DFT results

Q: What does r²SCAN give for In4GaP4Bi (Imm2, no. 44)?
A: The mass density is 5.348 g/cm3, the mean nearest-neighbor separation is 2.557 angstrom, the cell length a is 4.213 angstrom, the unit-cell parameter b is 4.214 angstrom, the lattice constant c is 30.15 angstrom and the average of the 4 shortest interatomic distances from the Bi site is 2.829 angstrom.

Q: What does r²SCAN give for In2Al5N4As3 (Cm)?
A: The mass density is 4.767 g/cm3, the mean nearest-neighbor separation is 2.061 angstrom, the cell length a is 15.39 angstrom, the unit-cell parameter b is 3.546 angstrom, the lattice constant c is 8.809 angstrom and the conventional unit cell angle β is 110.8 degrees.

Q: What does r²SCAN give for Pb2Hg3Te5 (I-4m2)?
A: The mass density is 6.821 g/cm3, the mean nearest-neighbor separation is 2.919 angstrom, the cell length a is 4.768 angstrom, the lattice constant c is 35.42 angstrom and the average of the 4 shortest interatomic distances from the Pb site is 3.144 angstrom.

Q: What does r²SCAN give for MgAg2SiS4 (I-42m, no. 121)?
A: The mass density is 3.793 g/cm3, the mean nearest-neighbor separation is 2.283 angstrom, the cell length a is 5.468 angstrom, the lattice constant c is 11.61 angstrom and the average of the 4 shortest interatomic distances from the Si site is 2.139 angstrom.

Task: estimate the r²SCAN result for W2AlC (P63/mmc, no. 194).
Answer: mass density 12.83 g/cm3, mean nearest-neighbor separation 2.286 angstrom, cell length a 2.980 angstrom, lattice constant c 13.69 angstrom and average of the 3 shortest interatomic distances from the W site 2.123 angstrom

Task: estimate the r2SCAN+D3(BJ) result for PdPtS4 (P2/m).
Answer: mass density 6.545 g/cm3, mean nearest-neighbor separation 2.384 angstrom, Pd–neighbour distance averaged over the 6 closest atoms 2.392 angstrom and Pt–neighbour distance averaged over the 6 closest atoms 2.384 angstrom

Task: estimate the r²SCAN result for Ti2PdPtGe2 (P-4m2, no. 115).
Answer: mass density 8.628 g/cm3, mean nearest-neighbor separation 2.564 angstrom, Pt–neighbour distance averaged over the 8 closest atoms 2.574 angstrom and Pd–neighbour distance averaged over the 8 closest atoms 2.564 angstrom

Task: estimate the r²SCAN result for AuCu2Sn (Amm2, no. 38).
Answer: mass density 11.50 g/cm3, mean nearest-neighbor separation 2.672 angstrom, cell length a 4.274 angstrom, unit-cell parameter b 5.893 angstrom, lattice constant c 10.15 angstrom and average of the 12 shortest interatomic distances from the Au site 2.846 angstrom

Task: estimate the r²SCAN result for LiLu2TaO6 (P21/c, no. 14).
Answer: mass density 9.069 g/cm3, mean nearest-neighbor separation 2.026 angstrom, cell length a 5.251 angstrom, unit-cell parameter b 5.516 angstrom, lattice constant c 9.363 angstrom and conventional unit cell angle β 121.1 degrees

Q: What does r²SCAN give for MgSc3FeCo (I4/mmm, no. 139)?
A: The mass density is 4.264 g/cm3, the mean nearest-neighbor separation is 2.735 angstrom, the cell length a is 4.431 angstrom, the lattice constant c is 21.74 angstrom, the Co–neighbour distance averaged over the 8 closest atoms is 2.687 angstrom and the Fe–neighbour distance averaged over the 8 closest atoms is 2.688 angstrom.

In the lab, PbO2 (P42/mnm) at ambient pressure shows a density of 9.4 g/cm³ (298 K).
Task: estimate the r²SCAN result for PbO2 (C2/m, no. 12) (external pressure of 12 GPa).
Answer: mass density 11.25 g/cm3, mean nearest-neighbor separation 2.254 angstrom, d_min(Pb–first shell) 2.253 angstrom, first-shell Pb bond distance (max.) 2.255 angstrom and relative volume change -19.95 %

Task: estimate the r²SCAN result for Cu2InAuSn2 (P-4m2, no. 115).
Answer: mass density 9.327 g/cm3, mean nearest-neighbor separation 2.690 angstrom, In–neighbour distance averaged over the 4 closest atoms 2.705 angstrom and Au–neighbour distance averaged over the 4 closest atoms 2.683 angstrom

Q: What does r²SCAN give for LaAgZnAs2 (P3m1, no. 156)?
A: The mass density is 6.722 g/cm3, the mean nearest-neighbor separation is 2.691 angstrom, the cell length a is 4.334 angstrom, the lattice constant c is 7.014 angstrom and the average of the 4 shortest interatomic distances from the As site is 2.639 angstrom.

Q: What does r²SCAN give for CaAl2S4 (I422, no. 97)?
A: The mass density is 2.396 g/cm3, the mean nearest-neighbor separation is 2.371 angstrom, the cell length a is 7.240 angstrom, the lattice constant c is 5.879 angstrom and the average of the 8 shortest interatomic distances from the Ca site is 3.072 angstrom.

Task: estimate the r²SCAN result for AgCuHgSiSe4 (I-4, no. 82).
Answer: mass density 6.168 g/cm3, mean nearest-neighbor separation 2.408 angstrom, cell length a 5.865 angstrom, lattice constant c 11.21 angstrom and average of the 4 shortest interatomic distances from the Hg site 2.717 angstrom

Task: estimate the r²SCAN result for RbYF4 (P4/mmm, no. 123).
Answer: mass density 4.287 g/cm3, mean nearest-neighbor separation 2.381 angstrom, cell length a 3.849 angstrom, lattice constant c 6.547 angstrom and average of the 8 shortest interatomic distances from the Rb site 2.786 angstrom

When LuVO4 (zircon-type, I41/amd) is measured, the density is 6.266 g/cm³ (single crystal, 296 K, X-ray density, single-crystal X-ray diffraction).
Task: estimate the PBEsol result for LuVO4 (Cmcm, no. 63).
Answer: mass density 5.646 g/cm3, mean nearest-neighbor separation 1.784 angstrom, cell length a 5.743 angstrom, unit-cell parameter b 8.605 angstrom, lattice constant c 6.902 angstrom and shortest V–X distance (X any atom) 1.666 angstrom

Q: What does r²SCAN give for Ca2RuZn6 (P-3m1, no. 164)?
A: The mass density is 5.902 g/cm3, the mean nearest-neighbor separation is 2.664 angstrom, the cell length a is 5.662 angstrom, the lattice constant c is 5.812 angstrom and the average of the 6 shortest interatomic distances from the Ru site is 2.557 angstrom.

Task: estimate the r²SCAN result for GeTiO4 (Cc, no. 9) (under biaxial strain of -1% in the (100) plane).
Answer: mass density 2.554 g/cm3, mean nearest-neighbor separation 1.746 angstrom, d_min(O–first shell) 1.734 angstrom, first-shell O bond distance (max.) 1.806 angstrom and lattice strain perpendicular to the (100) planes 1.127 %

Q: What does r²SCAN give for Cs2CdHgSb2 (P-6m2)?
A: The mass density is 5.570 g/cm3, the mean nearest-neighbor separation is 3.240 angstrom, the cell length a is 4.883 angstrom, the lattice constant c is 11.87 angstrom and the average of the 12 shortest interatomic distances from the Cs site is 4.094 angstrom.

Task: estimate the r²SCAN result for Ta3W3Li4 (Amm2, no. 38).
Answer: mass density 11.11 g/cm3, mean nearest-neighbor separation 2.725 angstrom, cell length a 4.656 angstrom, unit-cell parameter b 4.659 angstrom, lattice constant c 15.46 angstrom and Ta–neighbour distance averaged over the 8 closest atoms 2.753 angstrom

Task: estimate the r²SCAN result for TiCuZnSn (Pmmm, no. 47).
Answer: mass density 7.721 g/cm3, mean nearest-neighbor separation 2.798 angstrom, cell length a 3.903 angstrom, unit-cell parameter b 4.009 angstrom, lattice constant c 4.061 angstrom and average of the 12 shortest interatomic distances from the Sn site 2.822 angstrom

Q: What does r²SCAN give for HfNi4Cu (F-43m, no. 216)?
A: The mass density is 10.83 g/cm3, the mean nearest-neighbor separation is 2.470 angstrom, the cell length a is 6.637 angstrom and the average of the 16 shortest interatomic distances from the Hf site is 2.784 angstrom.

Task: estimate the r²SCAN result for WNbCu3Al3 (P4mm, no. 99).
Answer: mass density 8.001 g/cm3, mean nearest-neighbor separation 2.614 angstrom, cell length a 3.779 angstrom, lattice constant c 7.971 angstrom and average of the 12 shortest interatomic distances from the W site 2.725 angstrom

Q: What does r²SCAN give for WNi (P4/mmm, no. 123)?
A: The mass density is 15.34 g/cm3, the mean nearest-neighbor separation is 2.643 angstrom, the cell length a is 2.657 angstrom, the lattice constant c is 3.718 angstrom and the average of the 12 shortest interatomic distances from the Ni site is 2.648 angstrom.

Experiment gives V2N (P-31m) a density of 5.99 g/cm³ (hexagonal, theoretical density) and a = 4.917, c = 4.568 Å (β).
Q: What does r²SCAN give for beta-V2N?
A: The mass density is 6.210 g/cm3, the mean nearest-neighbor separation is 1.983 angstrom, the cell length a is 4.874 angstrom, the lattice constant c is 4.520 angstrom and the V–neighbour distance averaged over the 3 closest atoms is 1.983 angstrom.

Q: What does r²SCAN give for Hg3S2Te (P63mc)?
A: The mass density is 7.561 g/cm3, the mean nearest-neighbor separation is 2.604 angstrom, the cell length a is 4.339 angstrom, the lattice constant c is 21.37 angstrom and the average of the 4 shortest interatomic distances from the Hg site is 2.667 angstrom.

When AgGaGeSe4 (tetragonal, I-42d) is measured, the density is 5.389 g/cm³ (calculated from X-ray cell).
Task: estimate the r²SCAN result for AgGaGeSe4 (I-4, no. 82).
Answer: mass density 5.266 g/cm3, mean nearest-neighbor separation 2.426 angstrom, cell length a 5.834 angstrom, lattice constant c 10.49 angstrom and average of the 4 shortest interatomic distances from the Ga site 2.430 angstrom

Task: estimate the r²SCAN result for Y5ScSe3S3 (Cm).
Answer: mass density 5.138 g/cm3, mean nearest-neighbor separation 2.734 angstrom, cell length a 6.707 angstrom, unit-cell parameter b 11.62 angstrom, lattice constant c 7.181 angstrom and conventional unit cell angle β 108.2 degrees

Q: What does r²SCAN give for Ba2CrVSO5 (I4mm, no. 107) (remark: not the ground state)?
A: The mass density is 5.826 g/cm3, the mean nearest-neighbor separation is 2.128 angstrom, the cell length a is 5.660 angstrom, the lattice constant c is 8.712 angstrom and the average of the 5 shortest interatomic distances from the V site is 1.891 angstrom.

Task: estimate the r²SCAN result for Hg3Zn2Se2Te3 (Imm2).
Answer: mass density 7.046 g/cm3, mean nearest-neighbor separation 2.667 angstrom, cell length a 4.375 angstrom, unit-cell parameter b 4.396 angstrom and average of the 4 shortest interatomic distances from the Hg site 2.794 angstrom

Task: estimate the r²SCAN result for Pt3Se2 (R32).
Answer: mass density 13.12 g/cm3, mean nearest-neighbor separation 2.523 angstrom, cell length a 6.441 angstrom, lattice constant c 7.857 angstrom and average of the 8 shortest interatomic distances from the Pt site 2.677 angstrom